Calculated properties

The band of the skeletal bend at CH bonded to two C and Hf (the higher in wavenumber of 2 such; 2 modes per cell) at the reacting site after the step O-H* + Hf(MeCp)2Me(OMe) → O-Hf(MeCp)2(OMe)* + CH4 on α-cristobalite SiO2(101) with 4.9 single silanols per nm² (1.6 nm² cell) was studied in r2SCAN+rVV10 (remark: not checked against measurements; the product may have lower forms), where its absolute IR intensity A per cell (E-field perpendicular to the surface) equals 15 km/mol.

The band of the antisymmetric C-H stretch of CH3 bonded to O (the higher in wavenumber of 2 such; 2 modes per cell) at the reacting site after the step Si-H* + Si(nPr)(OMe)3 → Si-Si(nPr)(OMe)2* + MeOH on hydrogen-terminated silicon (100)-(2×1) with one hydrogen atom at each end of every dimer (1.2 nm² cell) was studied in DFT-PBEsol (remark: not checked against measurements; the product may have lower forms), where its absolute IR intensity A per cell (E-field perpendicular to the surface) equals 1.9 km/mol.

The band of the Ru-N stretch of NH bonded to C and Ru (one mode per cell) at the reacting site after the step aniline → NHPh* + H* (aniline dissociates at a bond to H) on bare Ru(0001) surface (1.0 nm² cell) was studied in DFT-PBEsol (remark: not checked against measurements; the product may have lower forms), where its absolute IR intensity A per cell (E-field perpendicular to the surface) equals 3.0 km/mol.

Within rev-vdW-DF2, the band of the torsion of OH bonded to Al (mixed with the torsion of OH2 bonded to Al; one mode per cell) on OH/H₂O-terminated AlN(0001) (3:1 ratio, all surface Al atoms capped) (1.0 nm² cell) (remark: not checked against measurements; the slab has an unscreened polarization field) is found to have an absolute IR intensity A per cell (E-field perpendicular to the surface) of 0.8 km/mol.

The band of the free N-H stretch of hydrogen-bonded NH2 bonded to Hf and Si (one mode per cell) at the reacting site after the step N-HfCl3* + NH3 → N-HfCl2(NH2)* + HCl (earlier: HfCl4 binds at N-H and loses Cl as HCl) on β-Si₃N₄(0001) (NH₂: 6.0 nm⁻², NH: 6.0 nm⁻²) (1.5 nm² cell) was studied in DFT-PBEsol (remark: not checked against measurements; the product may have lower forms; rough, from few k-points), where its IIR per cell (in-plane, x + y) equals 51 km/mol.

The band of the antisymmetric Mo-O stretch of O bonded to Mo (one mode per cell) at the reacting site after the step Ge-H* + MoO2Cl2 → Ge-MoO2Cl* + HCl on hydrogen-terminated germanium (100)-(2×1) with one hydrogen atom at each end of every dimer (1.3 nm² cell) was studied in r2SCAN+rVV10 (remark: not checked against measurements; this method's intensities are noisy on Si and Ge, and weak ones by twofold or more; the product may have lower forms), where its absolute IR intensity A per cell (E-field perpendicular to the surface) equals 11 km/mol.

The band of the umbrella of CH3 bonded to Si (2 modes per cell) at the reacting site after the step O-H* + SiMe2(NMe2)2 → O-SiMe2(NMe2)* + HNMe2 on hydroxylated α-Al₂O₃(0001) surface with 15.3 bridging OH groups per nm² (1.4 nm² cell) was studied in r2SCAN+rVV10 (remark: not checked against measurements; the product may have lower forms), where its absolute IR intensity A per cell (E-field perpendicular to the surface) equals 19 km/mol.

Within rev-vdW-DF2, the band of the O-H stretch of hydrogen-bonded OH bonded to two Hf (the higher in wavenumber of 2 such; one mode per cell) at the reacting site before the step (O)2HfCl2* + H2O → (O)2HfCl(OH)* + HCl (earlier: HfCl4 binds at O-H and loses Cl as HCl, then the grafted group loses Cl as HCl to another O-H) on hydroxylated (1̄11) surface of monoclinic HfO₂ with 2.3 terminal OH/nm² and 2.3 bridging OH/nm² (1.3 nm² cell) (remark: not checked against measurements) is found to have an absolute IR intensity A per cell (E-field perpendicular to the surface) of 16 km/mol.